DFT results

1. KLiCdSe2 (P3m1): r²SCAN+rVV10 electrons per atom (filled shells, K 3p) 6.0, band centre from the valence band top (filled shells, K 3p) -13.19 eV, electrons per atom (filled shells, Cd 4d) 10, band centre from the valence band top (filled shells, Cd 4d) -7.91 eV, electrons per atom (filled shells, Se 4p) 5.3, band centre from the valence band top (filled shells, Se 4p) -1.47 eV
2. intermetallic SrZn2GaAl (Imm2): r2SCAN electrons per atom (filled shells, Zn 3d) 10, band centre from the Fermi level (filled shells, Zn 3d) -7.44 eV, electrons per atom (filled shells, Ga 4s) 1.4, band centre from the Fermi level (filled shells, Ga 4s) -6.37 eV, electrons per atom (filled shells, Ga 4p) 3.1, band centre from the Fermi level (filled shells, Ga 4p) -2.39 eV
3. intermetallic La5PdGa4 (P4/mmm): r2SCAN electrons per atom (filled shells, Ga 4s) 1.2, band centre from the Fermi level (filled shells, Ga 4s) -5.94 eV, electrons per atom (filled shells, Ga 4p) 1.9, band centre from the Fermi level (filled shells, Ga 4p) -1.48 eV
4. La6CN2F3 (C2/m): r2SCAN electrons per atom (filled shells, La 5d) 1.8, band centre from the Fermi level (filled shells, La 5d) -2.31 eV, electrons per atom (filled shells, La 4f) 0.2, band centre from the Fermi level (filled shells, La 4f) -2.37 eV, electrons per atom (filled shells, C 2p) 3.0, band centre from the Fermi level (filled shells, C 2p) -1.95 eV
5. Bi2Te2BrCl (P3m1): r²SCAN+rVV10 electrons per atom (filled shells, Bi 6s) 2.0, band centre from the valence band top (filled shells, Bi 6s) -10.26 eV, electrons per atom (filled shells, Bi 6p) 2.4, electrons per atom (filled shells, Te 5s) 1.9, band centre from the valence band top (filled shells, Te 5s) -10.28 eV, electrons per atom (filled shells, Te 5p) 4.2
6. Th(NO3)2(OH)2·2H2O (C2/c): r²SCAN+rVV10 electrons per atom (filled shells, H 1s) 0.3, band centre from the valence band top (filled shells, H 1s) -6.02 eV, electrons per atom (filled shells, O 2p) 4.6, band centre from the valence band top (filled shells, O 2p) -2.75 eV
7. La3IrGa3Ge2 (lanthanum iridium gallium germanide) (P-62m): r2SCAN electrons per atom (filled shells, Ga 4s) 1.1, band centre from the Fermi level (filled shells, Ga 4s) -6.66 eV, electrons per atom (filled shells, Ga 4p) 2.0, band centre from the Fermi level (filled shells, Ga 4p) -3.24 eV, electrons per atom (filled shells, Ge 4s) 1.3, band centre from the Fermi level (filled shells, Ge 4s) -8.37 eV
8. KSrHgSb (potassium strontium mercury antimonide) (F-43m): r²SCAN+rVV10 electrons per atom (filled shells, K 3p) 6.0, band centre from the valence band top (filled shells, K 3p) -14.28 eV, electrons per atom (filled shells, Hg 5d) 10, band centre from the valence band top (filled shells, Hg 5d) -7.11 eV, electrons per atom (filled shells, Sb 5s) 1.8, band centre from the valence band top (filled shells, Sb 5s) -8.04 eV
9. RbAm2SbS8 (Cm): r²SCAN+rVV10 electrons per atom (filled shells, Rb 4p) 6.0, band centre from the Fermi level (filled shells, Rb 4p) -10.30 eV, electrons per atom (filled shells, Am 6d) 2.2, electrons per atom (filled shells, Am 5f) 6.3, band centre from the Fermi level (filled shells, Am 5f) -1.29 eV, electrons per atom (filled shells, Sb 5s) 1.7
10. HfCo2Sn2 (Pmmn): r2SCAN electrons per atom (filled shells, Hf 5d) 3.1, band centre from the Fermi level (filled shells, Hf 5d) -2.68 eV, electrons per atom (filled shells, Co 3d) 8.0, band centre from the Fermi level (filled shells, Co 3d) -1.86 eV, electrons per atom (filled shells, Sn 5s) 1.3, band centre from the Fermi level (filled shells, Sn 5s) -8.13 eV
11. Rb3Tb3NpS8 (rubidium terbium neptunium sulfide) (R-3m): r²SCAN+rVV10 electrons per atom (filled shells, S 3p) 4.8, band centre from the valence band top (filled shells, S 3p) -2.04 eV
12. K3In2RhO6 (potassium indium rhodium oxide) (C2/m): r2SCAN electrons per atom (filled shells, Rh 4d) 7.3, band centre from the valence band top (filled shells, Rh 4d) -1.80 eV, electrons per atom (filled shells, O 2p) 5.0, band centre from the valence band top (filled shells, O 2p) -3.11 eV
13. Mg2CrTa2O8 (P-1): r²SCAN+U electrons per atom (filled shells, Cr 3d) 4.3, band centre from the valence band top (filled shells, Cr 3d) -1.84 eV, electrons per atom (filled shells, Ta 5d) 2.4, band centre from the valence band top (filled shells, Ta 5d) -6.44 eV, electrons per atom (filled shells, O 2p) 5.1, band centre from the valence band top (filled shells, O 2p) -5.15 eV
14. intermetallic Sr2ZnGa4Al3 (P-4m2): r2SCAN electrons per atom (filled shells, Al 3p) 2.3, band centre from the Fermi level (filled shells, Al 3p) -3.40 eV
15. Au8In2Ge (gold indium germanide) (Immm): r2SCAN electrons per atom (filled shells, Au 5d) 9.7, band centre from the Fermi level (filled shells, Au 5d) -4.66 eV, electrons per atom (filled shells, In 5s) 1.4, band centre from the Fermi level (filled shells, In 5s) -5.94 eV, electrons per atom (filled shells, In 5p) 2.2, band centre from the Fermi level (filled shells, In 5p) -4.11 eV
16. Rb3ScU2Se6 (C2/m): r²SCAN+rVV10 electrons per atom (filled shells, Rb 4p) 6.0, band centre from the valence band top (filled shells, Rb 4p) -12.41 eV, electrons per atom (filled shells, Sc 3d) 1.6, electrons per atom (filled shells, U 6d) 2.0, electrons per atom (filled shells, U 5f) 3.1, band centre from the valence band top (filled shells, U 5f) -0.40 eV
17. PdSnS3 (palladium tin sulfide) (C2/m): r²SCAN+rVV10 electrons per atom (filled shells, Pd 4d) 8.9, band centre from the valence band top (filled shells, Pd 4d) -2.32 eV, electrons per atom (filled shells, Sn 5s) 1.2, band centre from the valence band top (filled shells, Sn 5s) -8.49 eV, electrons per atom (filled shells, Sn 5p) 2.0, electrons per atom (filled shells, S 3p) 4.5
18. Tl5CeSe4 (thallium cerium selenide) (C2/m): r²SCAN+rVV10 electrons per atom (filled shells, Se 4p) 4.5, band centre from the Fermi level (filled shells, Se 4p) -2.71 eV
19. WMoSe3S (P3m1): r²SCAN+rVV10 electrons per atom (filled shells, S 3p) 4.3, band centre from the valence band top (filled shells, S 3p) -4.20 eV
20. Cs2CoFeSe4 (Fddd): r²SCAN+rVV10 electrons per atom (filled shells, Cs 5p) 6.0, band centre from the valence band top (filled shells, Cs 5p) -8.53 eV, electrons per atom (filled shells, Co 3d) 7.4, band centre from the valence band top (filled shells, Co 3d) -3.27 eV, electrons per atom (filled shells, Fe 3d) 6.3, band centre from the valence band top (filled shells, Fe 3d) -3.87 eV
21. LaRuRh2Ga4 (R-3m): r2SCAN electrons per atom (filled shells, La 5d) 2.1, band centre from the Fermi level (filled shells, La 5d) -1.89 eV, electrons per atom (filled shells, La 4f) 0.1, band centre from the Fermi level (filled shells, La 4f) -1.51 eV, electrons per atom (filled shells, Ru 4d) 7.5, band centre from the Fermi level (filled shells, Ru 4d) -2.23 eV
22. CeHf3O8 (cerium hafnium oxide) (P1): r2SCAN electrons per atom (filled shells, O 2p) 4.9, band centre from the valence band top (filled shells, O 2p) -2.22 eV
23. La2Cu2Ga3 (Cmcm): r2SCAN electrons per atom (filled shells, Ga 4s) 1.1, band centre from the Fermi level (filled shells, Ga 4s) -6.22 eV, electrons per atom (filled shells, Ga 4p) 2.3, band centre from the Fermi level (filled shells, Ga 4p) -2.06 eV
24. intermetallic Pt2CuSn4 (R-3m): r2SCAN electrons per atom (filled shells, Pt 5d) 9.0, band centre from the Fermi level (filled shells, Pt 5d) -4.00 eV, electrons per atom (filled shells, Cu 3d) 9.7, band centre from the Fermi level (filled shells, Cu 3d) -3.25 eV, electrons per atom (filled shells, Sn 5s) 1.5, band centre from the Fermi level (filled shells, Sn 5s) -7.51 eV